DFT results

## VMoN2 in P-3m1
r2SCAN meta-GGA results
density of states within about 0.4 eV of the Fermi level: 0.440 states/eV per atom